Relaxed structures from a DFT study of W substituting for Al at the coincidence interface of Al-terminated θ-CuAl2(001) with O-terminated α-quartz SiO2(0001)

They can include metastable forms and reference structures, such as a clean host or a free molecule. Learned potentials proposed many of the starting structures, and made any amorphous part.

A slab (Al59Cu30O60Si25W, net moment 1.7 μB), relaxed in r2SCAN with the first 33 atoms held:
175
Lattice="6.0007 6.0007 0 -12.0015 6.0007 0 0 0 34.44" pbc="T T F"
Si 0.973 8.276 14.96
Si -8.948 5.575 15.169
Si -3.844 6.82 15.224
Si -0.735 3.488 15.343
Si -7.188 10.127 15.366
O -0.461 8.734 15.455
O -10.153 6.341 15.935
O -2.442 6.659 16.078
O 3.544 3.689 16.25
O -8.274 4.513 16.232
O -5.091 6.608 16.162
O 2.003 7.923 16.155
O 0.512 3.317 16.334
O -2.027 3.926 16.295
Al -1.923 8.589 16.326
O -5.868 10.186 16.315
Al -11.251 5.637 17.222
Cu -9.641 8.009 17.177
Al -3.192 2.905 17.411
Al -2.028 5.475 17.397
Cu 2.129 6.307 17.576
Al 0.736 4.32 17.81
Al -5.433 6.169 17.845
Al 3.356 4.197 17.956
Al -7.807 4.883 18.028
Cu -5.854 8.768 18.124
Cu 0.384 1.928 18.578
Cu -5.693 3.621 18.627
Al 4.371 6.695 18.581
Al -0.073 6.829 18.58
Al -7.758 7.617 18.769
Cu -3.624 4.786 19.001
Al -4.044 9.908 18.999
O -8.61 7.801 6.539
O -3.499 9.711 6.497
O -0.252 0.67 6.574
O -3.27 3.973 6.567
O 1.554 5.708 6.674
O -10.896 6.506 7.408
O -6.265 7.835 7.605
O -2.167 4.129 7.737
O 2.676 5.837 7.825
Si -4.071 9.254 7.903
Si -7.905 7.771 7.986
Si -3.745 4.033 8.113
O -5.749 9.105 8.078
Si -0.333 0.576 8.186
Si 1.146 5.427 8.215
O -3.456 7.806 8.331
O -4.45 5.332 8.738
O 0.86 3.97 8.79
O -8.234 6.425 8.816
O -4.331 2.751 8.851
O 5.207 5.308 9.002
O -8.237 9.003 8.992
O -0.679 1.851 9.09
O 0.293 6.521 9.05
O -3.815 10.296 9.142
Si -3.894 6.705 9.401
Si -0.027 3.116 9.833
Si -7.513 10.153 9.842
Si -8.95 5.44 9.857
Si 0.898 7.783 9.877
O -2.596 6.331 10.295
O -1.212 4.04 10.397
O -5.058 7.264 10.375
O -0.263 8.589 10.646
O 3.323 4.897 10.691
O -7.795 4.751 10.754
O -9.934 6.254 10.873
O 1.944 7.181 10.948
O -6.462 9.516 10.902
O 0.881 2.594 11.07
Si -1.935 5.208 11.223
Si -5.685 8.235 11.478
Si -6.905 3.726 11.588
Si 2.694 5.963 11.7
Si -10.464 7.375 11.901
O -3.097 4.441 12.051
O -0.874 5.969 12.175
O -5.732 4.553 12.342
O -6.717 7.329 12.345
O -4.506 8.783 12.45
O 1.613 5.113 12.581
O 3.81 6.693 12.603
O -1.872 9.015 12.705
O -9.248 7.948 12.825
O 0.419 0.743 12.906
Si -4.308 4.618 13.085
Si 0.271 5.688 13.273
Si -3.314 9.238 13.384
Si -7.778 7.762 13.475
Si -1.003 0.797 13.672
O -4.023 6.044 13.836
O -9.485 4.76 13.882
O 0.76 7.035 13.976
O -7.144 9.104 14.12
O -4.252 3.468 14.194
O -0.403 4.703 14.354
O -1.113 2.177 14.514
O -7.862 6.651 14.664
O 4.767 5.63 14.764
O -3.391 8.397 14.839
Cu -1.899 8.471 18.88
Cu -9.766 6.346 19.18
Cu -1.035 4.261 19.5
Cu -4.113 7.407 19.56
Cu 2.036 7.699 19.575
Cu -7.024 10.32 19.708
Al -2.136 6.31 20.62
Al 0.974 5.414 20.742
Al -0.229 2.269 20.881
Al 2.892 3.464 20.942
Al -5.123 5.411 20.881
Al -6.051 8.302 20.901
Al -0.106 8.353 20.875
Al -3.117 3.509 21.026
Al -7.977 6.343 21.037
Al 3.896 6.242 21.066
Al -2.927 9.211 21.142
Al -4.905 11.151 21.159
Cu -10.105 7.37 21.843
Cu -1.016 4.398 21.975
Cu 1.942 7.385 22.022
Cu -6.992 4.336 22.054
Cu -4.085 7.313 22.128
Cu -7.015 10.275 22.155
Al 1.007 3.392 23.148
Al -1.991 2.326 23.236
Al -3.053 5.35 23.235
Al -0.039 6.38 23.194
Al -0.083 0.421 23.254
Al -4.964 3.407 23.255
Al 2.927 5.243 23.346
Al -9.016 5.353 23.333
Al -8.034 8.224 23.274
Al -6.118 6.389 23.37
Al -1.912 8.27 23.371
Al -4.938 9.403 23.354
Cu -1.023 4.376 24.375
Cu 2.015 7.329 24.428
Cu -10.109 7.413 24.401
Cu -6.928 4.274 24.513
Cu -3.97 7.411 24.53
Cu -6.948 10.385 24.537
Al -0.092 2.35 25.573
Al -3.098 3.465 25.563
Al 1.073 5.247 25.561
W -7.952 6.428 25.586
Al -1.918 6.413 25.607
Al 3.037 3.289 25.655
Al -5.041 5.429 25.725
Al 4.057 6.421 25.653
Al -6.099 8.273 25.71
Al 0.016 8.261 25.662
Al -2.977 9.516 25.706
Al -4.873 11.396 25.654
Cu -1.019 4.372 26.807
Cu 2.033 7.342 26.883
Cu -10.069 7.424 26.946
Cu -6.925 4.308 27.027
Cu -3.961 7.434 26.995
Cu -6.972 10.406 26.993
Al 2.865 5.208 27.837
Al -0.139 0.546 27.896
Al -1.996 2.401 27.872
Al 0.94 3.409 27.922
Al -4.8 3.459 27.892
Al -8.984 5.412 27.911
Al -3 5.354 27.898
Al 0.08 6.253 27.927
Al -1.754 8.142 27.885
Al -7.954 8.279 27.934
Al -4.854 9.546 27.878
Al -6.129 6.489 27.953

A slab (Al59Cu30O60Si25W, net moment 1.7 μB), relaxed in r2SCAN with the first 33 atoms held:
175
Lattice="6.0007 6.0007 0 -12.0015 6.0007 0 0 0 34.44" pbc="T T F"
Si 0.973 8.276 14.96
Si -8.948 5.575 15.169
Si -3.844 6.82 15.224
Si -0.735 3.488 15.343
Si -7.188 10.127 15.366
O -0.461 8.734 15.455
O -10.153 6.341 15.935
O -2.442 6.659 16.078
O 3.544 3.689 16.25
O -8.274 4.513 16.232
O -5.091 6.608 16.162
O 2.003 7.923 16.155
O 0.512 3.317 16.334
O -2.027 3.926 16.295
Al -1.923 8.589 16.326
O -5.868 10.186 16.315
Al -11.251 5.637 17.222
Cu -9.641 8.009 17.177
Al -3.192 2.905 17.411
Al -2.028 5.475 17.397
Cu 2.129 6.307 17.576
Al 0.736 4.32 17.81
Al -5.433 6.169 17.845
Al 3.356 4.197 17.956
Al -7.807 4.883 18.028
Cu -5.854 8.768 18.124
Cu 0.384 1.928 18.578
Cu -5.693 3.621 18.627
Al 4.371 6.695 18.581
Al -0.073 6.829 18.58
Al -7.758 7.617 18.769
Cu -3.624 4.786 19.001
Al -4.044 9.908 18.999
O -8.611 7.803 6.537
O -3.501 9.712 6.498
O -0.25 0.677 6.574
O -3.271 3.975 6.567
O 1.546 5.707 6.673
O -10.896 6.51 7.411
O -6.266 7.833 7.605
O -2.168 4.129 7.737
O 2.671 5.836 7.821
Si -4.074 9.254 7.903
Si -7.907 7.77 7.986
Si -3.747 4.033 8.112
O -5.751 9.104 8.077
Si -0.335 0.578 8.185
Si 1.143 5.426 8.214
O -3.459 7.805 8.329
O -4.452 5.331 8.739
O -4.335 2.75 8.847
O 0.858 3.97 8.791
O -8.237 6.423 8.814
O 5.202 5.307 8.995
O -8.239 9.002 8.992
O -0.681 1.85 9.093
O 0.291 6.52 9.052
O -3.817 10.295 9.143
Si -3.895 6.705 9.4
Si -0.028 3.115 9.835
Si -7.514 10.153 9.839
Si -8.952 5.439 9.857
Si 0.897 7.783 9.876
O -2.596 6.331 10.293
O -1.213 4.04 10.399
O -5.058 7.265 10.376
O -0.262 8.59 10.648
O 3.324 4.897 10.691
O -7.795 4.751 10.752
O -9.934 6.254 10.873
O 1.946 7.182 10.945
O -6.46 9.518 10.899
O 0.88 2.594 11.071
Si -1.936 5.208 11.223
Si -5.686 8.236 11.477
Si -6.906 3.726 11.587
Si 2.694 5.964 11.698
Si -10.466 7.374 11.902
O -3.1 4.442 12.05
O -0.877 5.97 12.177
O -5.735 4.554 12.344
O -6.72 7.331 12.342
O -4.508 8.784 12.451
O 1.611 5.115 12.578
O 3.808 6.694 12.604
O -1.874 9.015 12.704
O -9.25 7.947 12.827
O 0.417 0.741 12.905
Si -4.31 4.619 13.085
Si 0.27 5.689 13.272
Si -3.315 9.238 13.384
Si -7.779 7.762 13.475
Si -1.004 0.797 13.672
O -4.024 6.045 13.836
O -9.486 4.76 13.882
O 0.76 7.035 13.976
O -7.145 9.104 14.12
O -4.253 3.469 14.194
O -0.402 4.702 14.353
O -1.113 2.177 14.514
O -7.862 6.651 14.663
O 4.764 5.63 14.764
O -3.391 8.397 14.839
Cu -1.887 8.473 18.877
Cu -9.756 6.348 19.203
Cu -1.032 4.268 19.51
Cu -4.095 7.398 19.523
Cu 2.032 7.7 19.583
Cu -7.023 10.363 19.709
Al -2.124 6.306 20.619
Al -5.133 5.405 20.831
Al 0.932 5.457 20.762
Al -0.175 2.303 20.905
Al 2.863 3.514 20.938
Al -6.012 8.347 20.861
Al -0.111 8.393 20.884
Al -3.096 3.504 21.027
Al 3.928 6.322 21.087
Al -7.967 6.389 21.096
Al -2.887 9.208 21.108
Al -4.872 11.15 21.172
Cu -10.083 7.378 21.919
Cu -1.022 4.404 22.012
Cu 1.921 7.406 22.041
Cu -6.986 4.376 22.064
Cu -4.057 7.3 22.068
Cu -6.996 10.322 22.136
Al 0.997 3.413 23.194
Al -3.053 5.342 23.237
Al -0.131 6.46 23.211
Al -0.104 0.429 23.275
Al -2.014 2.346 23.28
Al -4.987 3.447 23.285
Al 2.856 5.305 23.317
Al -6.093 6.42 23.301
Al -8.05 8.316 23.254
Al -9.073 5.242 23.378
Al -2.04 8.357 23.44
Al -4.936 9.352 23.37
Cu -1.039 4.407 24.434
Cu -10.07 7.393 24.429
Cu -6.974 4.408 24.508
Cu -4.086 7.29 24.498
Cu 1.924 7.387 24.454
Cu -7.085 10.351 24.501
Al -0.099 2.329 25.592
Al -3.09 3.431 25.648
Al 0.979 5.348 25.619
Al 3.993 6.418 25.631
Al -2.043 6.464 25.644
Al -4.99 11.321 25.647
Al 2.857 3.425 25.652
Al -4.993 5.311 25.701
Al -8.057 6.371 25.669
Al -6.048 8.349 25.699
Al -0.146 8.365 25.652
W -3.146 9.467 25.685
Cu -1.081 4.384 26.893
Cu -10.084 7.421 26.922
Cu 1.945 7.408 26.91
Cu -7.113 10.381 26.947
Cu -7.041 4.411 27.006
Cu -4.09 7.355 27.01
Al -1.861 2.201 27.832
Al -1.973 8.288 27.843
Al -4.966 3.465 27.923
Al 0.975 3.494 27.893
Al -9.178 5.331 27.913
Al -3.133 5.282 27.913
Al 2.803 5.325 27.893
Al -0.12 6.443 27.882
Al -7.992 8.286 27.891
Al -4.993 9.508 27.913
Al 0.001 0.307 28.001
Al -6.138 6.45 27.967

A slab (Al59Cu30O60Si25W, net moment 1.7 μB), relaxed in r2SCAN with the first 33 atoms held:
175
Lattice="6.0007 6.0007 0 -12.0015 6.0007 0 0 0 34.44" pbc="T T F"
Si 0.973 8.276 14.96
Si -8.948 5.575 15.169
Si -3.844 6.82 15.224
Si -0.735 3.488 15.343
Si -7.188 10.127 15.366
O -0.461 8.734 15.455
O -10.153 6.341 15.935
O -2.442 6.659 16.078
O 3.544 3.689 16.25
O -8.274 4.513 16.232
O -5.091 6.608 16.162
O 2.003 7.923 16.155
O 0.512 3.317 16.334
O -2.027 3.926 16.295
Al -1.923 8.589 16.326
O -5.868 10.186 16.315
Al -11.251 5.637 17.222
Cu -9.641 8.009 17.177
Al -3.192 2.905 17.411
Al -2.028 5.475 17.397
Cu 2.129 6.307 17.576
Al 0.736 4.32 17.81
Al -5.433 6.169 17.845
Al 3.356 4.197 17.956
Al -7.807 4.883 18.028
Cu -5.854 8.768 18.124
Cu 0.384 1.928 18.578
Cu -5.693 3.621 18.627
Al 4.371 6.695 18.581
Al -0.073 6.829 18.58
Al -7.758 7.617 18.769
Cu -3.624 4.786 19.001
Al -4.044 9.908 18.999
O -8.612 7.802 6.536
O -3.508 9.715 6.499
O -0.247 0.692 6.577
O -3.264 3.976 6.571
O 1.538 5.705 6.674
O -10.896 6.521 7.417
O -6.269 7.83 7.605
O -2.167 4.127 7.746
O 2.667 5.831 7.818
Si -4.077 9.253 7.904
Si -7.91 7.768 7.986
Si -3.748 4.032 8.114
O -5.754 9.1 8.081
Si -0.337 0.581 8.187
Si 1.139 5.422 8.216
O -3.459 7.805 8.328
O -4.453 5.331 8.739
O -4.342 2.749 8.843
O 0.854 3.964 8.79
O -8.24 6.42 8.813
O 5.199 5.303 8.986
O -8.241 8.999 8.993
O -0.689 1.846 9.103
O 0.29 6.515 9.057
O -3.823 10.295 9.144
Si -3.897 6.705 9.4
Si -0.031 3.113 9.837
Si -7.516 10.153 9.837
Si -8.954 5.437 9.857
Si 0.896 7.782 9.877
O -2.598 6.332 10.293
O -1.212 4.041 10.403
O -5.059 7.268 10.373
O -0.263 8.587 10.649
O -7.796 4.748 10.75
O 3.323 4.901 10.686
O -9.933 6.252 10.876
O 1.949 7.187 10.944
O -6.462 9.521 10.898
O 0.88 2.592 11.072
Si -1.937 5.21 11.225
Si -5.688 8.239 11.476
Si -6.907 3.725 11.587
Si 2.694 5.966 11.695
Si -10.466 7.373 11.904
O -3.101 4.442 12.05
O -0.881 5.974 12.179
O -5.736 4.554 12.343
O -6.722 7.332 12.34
O -4.509 8.785 12.45
O 1.608 5.117 12.572
O 3.809 6.691 12.604
O -1.876 9.015 12.704
O -9.251 7.948 12.829
O 0.417 0.741 12.907
Si -4.311 4.619 13.085
Si 0.269 5.689 13.271
Si -3.317 9.239 13.383
Si -7.779 7.762 13.474
Si -1.005 0.797 13.673
O -4.026 6.045 13.836
O -9.487 4.761 13.883
O 0.762 7.033 13.978
O -7.144 9.104 14.12
O -4.253 3.468 14.193
O -0.401 4.7 14.35
O -1.114 2.176 14.515
O -7.861 6.651 14.663
O 4.765 5.631 14.766
O -3.393 8.397 14.838
Cu -1.879 8.475 18.862
Cu -9.757 6.347 19.193
Cu -1.021 4.221 19.528
Cu -4.073 7.397 19.532
Cu 2.046 7.717 19.571
Cu -7.004 10.357 19.682
Al -2.096 6.293 20.618
Al 0.951 5.425 20.756
Al -5.999 8.332 20.83
Al -0.185 2.246 20.945
Al -5.098 5.404 20.866
Al -0.11 8.402 20.869
Al 2.881 3.515 20.99
Al -3.087 3.493 21.058
Al 3.882 6.274 21.06
Al -7.962 6.385 21.078
Al -2.87 9.251 21.107
Al -4.89 11.18 21.169
Cu -0.998 4.351 22.028
Cu -10.083 7.373 21.961
Cu 1.911 7.401 22.02
Cu -6.981 4.383 22.096
Cu -4.011 7.323 22.071
Cu -6.989 10.3 22.105
Al 1.078 3.429 23.238
Al -2.995 5.333 23.239
Al -0.05 6.4 23.205
Al -0.124 0.387 23.347
Al -1.988 2.246 23.325
Al -4.975 3.452 23.28
Al -9.067 5.331 23.342
Al -6.045 6.41 23.298
Al -7.998 8.304 23.251
Al -4.942 9.355 23.305
Al 2.979 5.344 23.387
Al -1.925 8.302 23.371
Cu -0.937 4.389 24.431
Cu -7.014 4.395 24.524
Cu -3.98 7.327 24.473
Cu -9.991 7.407 24.474
Cu 1.907 7.432 24.451
Cu -6.942 10.25 24.506
Al -0.086 2.275 25.628
Al -4.885 5.264 25.634
Al 1.134 5.388 25.63
Al -1.9 6.427 25.608
W 4.054 6.411 25.643
Al -2.926 3.333 25.654
Al 3.008 3.467 25.672
Al -7.945 6.446 25.678
Al -6.003 8.28 25.692
Al -0.056 8.37 25.706
Al -3.109 9.459 25.651
Al -5.049 11.417 25.693
Cu -0.916 4.408 26.88
Cu -3.974 7.354 26.908
Cu -6.992 4.379 26.972
Cu -9.955 7.41 26.96
Cu 1.978 7.436 26.988
Cu -6.952 10.339 27.017
Al -0.087 0.505 27.917
Al -1.877 2.324 27.915
Al 1.061 3.431 27.895
Al -4.812 3.568 27.902
Al -9.109 5.292 27.901
Al 2.918 5.308 27.881
Al -2.917 5.367 27.924
Al -6.023 6.417 27.905
Al -0.078 6.472 27.929
Al -1.957 8.302 27.896
Al -7.859 8.269 27.953
Al -4.908 9.396 27.957

A slab (Al59Cu30O60Si25W, net moment 1.7 μB), relaxed in r2SCAN with the first 33 atoms held:
175
Lattice="6.0007 6.0007 0 -12.0015 6.0007 0 0 0 34.44" pbc="T T F"
Si 0.973 8.276 14.96
Si -8.948 5.575 15.169
Si -3.844 6.82 15.224
Si -0.735 3.488 15.343
Si -7.188 10.127 15.366
O -0.461 8.734 15.455
O -10.153 6.341 15.935
O -2.442 6.659 16.078
O 3.544 3.689 16.25
O -8.274 4.513 16.232
O -5.091 6.608 16.162
O 2.003 7.923 16.155
O 0.512 3.317 16.334
O -2.027 3.926 16.295
Al -1.923 8.589 16.326
O -5.868 10.186 16.315
Al -11.251 5.637 17.222
Cu -9.641 8.009 17.177
Al -3.192 2.905 17.411
Al -2.028 5.475 17.397
Cu 2.129 6.307 17.576
Al 0.736 4.32 17.81
Al -5.433 6.169 17.845
Al 3.356 4.197 17.956
Al -7.807 4.883 18.028
Cu -5.854 8.768 18.124
Cu 0.384 1.928 18.578
Cu -5.693 3.621 18.627
Al 4.371 6.695 18.581
Al -0.073 6.829 18.58
Al -7.758 7.617 18.769
Cu -3.624 4.786 19.001
Al -4.044 9.908 18.999
O -8.611 7.803 6.536
O -3.501 9.715 6.5
O -0.249 0.68 6.575
O -3.267 3.974 6.568
O 1.549 5.705 6.676
O -10.895 6.515 7.414
O -6.267 7.832 7.606
O -2.167 4.127 7.741
O 2.672 5.835 7.824
Si -4.075 9.254 7.904
Si -7.908 7.77 7.985
Si -3.747 4.032 8.112
O -5.752 9.103 8.077
Si -0.335 0.579 8.186
Si 1.144 5.425 8.217
O -3.459 7.806 8.329
O -4.451 5.331 8.738
O -4.339 2.75 8.844
O 0.857 3.967 8.791
O -8.238 6.423 8.813
O 5.203 5.306 8.994
O -8.24 9.002 8.992
O -0.684 1.85 9.096
O 0.291 6.518 9.055
O -3.819 10.296 9.144
Si -3.896 6.705 9.4
Si -0.03 3.115 9.836
Si -7.515 10.153 9.838
Si -8.952 5.439 9.856
Si 0.897 7.782 9.876
O -2.596 6.333 10.293
O -1.213 4.041 10.4
O -5.058 7.265 10.375
O -0.262 8.588 10.649
O 3.323 4.898 10.69
O -7.794 4.75 10.75
O -9.932 6.255 10.874
O 1.949 7.185 10.944
O -6.461 9.518 10.898
O 0.878 2.593 11.072
Si -1.937 5.21 11.224
Si -5.687 8.237 11.476
Si -6.907 3.725 11.588
Si 2.694 5.965 11.697
Si -10.466 7.374 11.902
O -3.102 4.443 12.048
O -0.88 5.972 12.179
O -5.736 4.554 12.345
O -6.722 7.331 12.341
O -4.51 8.784 12.451
O 1.609 5.116 12.574
O 3.808 6.692 12.605
O -1.876 9.015 12.703
O -9.251 7.948 12.828
O 0.417 0.74 12.906
Si -4.311 4.619 13.085
Si 0.268 5.689 13.272
Si -3.316 9.238 13.383
Si -7.78 7.763 13.475
Si -1.004 0.797 13.673
O -4.025 6.045 13.836
O -9.486 4.76 13.883
O 0.761 7.035 13.976
O -7.144 9.105 14.12
O -4.252 3.468 14.193
O -0.402 4.702 14.352
O -1.113 2.177 14.514
O -7.862 6.651 14.663
O 4.766 5.631 14.766
O -3.392 8.397 14.838
Cu -1.889 8.469 18.873
Cu -9.748 6.341 19.194
Cu -1.029 4.316 19.498
Cu -4.114 7.402 19.573
Cu 2.026 7.713 19.564
Cu -7.007 10.383 19.697
Al 0.989 5.433 20.716
Al -2.127 6.339 20.656
Al -0.186 2.337 20.901
Al 2.898 3.496 20.925
Al -5.081 5.399 20.922
Al -6.039 8.354 20.892
Al -0.108 8.429 20.896
Al -3.064 3.501 20.989
Al -7.966 6.398 21.092
Al 3.913 6.35 21.09
Al -2.865 9.223 21.126
Al -4.897 11.185 21.171
Cu -10.092 7.399 21.931
Cu -1.004 4.446 21.973
Cu 1.901 7.409 22.004
Cu -6.986 4.399 22.145
Cu -4.05 7.334 22.135
Cu -7.026 10.359 22.137
Al 1.002 3.423 23.195
Al -0.088 6.44 23.188
Al -0.148 0.498 23.272
Al -2.089 2.442 23.307
Al -4.952 3.454 23.331
Al -3.054 5.31 23.284
Al 2.867 5.316 23.313
Al -9.112 5.358 23.342
Al -6.116 6.47 23.346
Al -8.068 8.357 23.28
Al -5.012 9.424 23.347
Al -1.984 8.327 23.441
Cu -0.974 4.441 24.398
Cu 1.909 7.345 24.419
Cu -10.111 7.413 24.473
Cu -4.073 7.433 24.535
Cu -7.07 10.42 24.53
Cu -7.092 4.418 24.559
Al -0.184 2.405 25.605
W -3.183 3.55 25.57
Al 0.999 5.355 25.615
Al -2.044 6.376 25.64
Al 3.93 6.529 25.631
Al 2.878 3.437 25.695
Al -5.015 5.367 25.707
Al -8.042 6.468 25.691
Al -6.121 8.356 25.717
Al -0.029 8.391 25.675
Al -5.043 11.384 25.694
Al -3.142 9.48 25.76
Cu -1.042 4.435 26.884
Cu 1.91 7.402 26.91
Cu -7.101 4.389 27.031
Cu -10.116 7.442 26.964
Cu -4.056 7.445 27.014
Cu -7.111 10.433 26.978
Al -2.098 2.453 27.846
Al -0.26 0.584 27.853
Al -4.945 3.51 27.919
Al 0.986 3.525 27.892
Al -3.128 5.322 27.913
Al 2.82 5.36 27.9
Al -1.833 8.158 27.862
Al -7.956 8.271 27.916
Al -9.197 5.372 27.955
Al 0.027 6.311 28.019
Al -6.08 6.421 27.998
Al -5.022 9.536 27.958
